1. altaite (lead monotelluride): HSE06@PBE calculated energy gap 1.0 eV [expt.: band gap 0.31 eV (rock salt, 300 K)]
2. cubic caesium lead fluoride: r²SCAN calculated energy gap 3.1 eV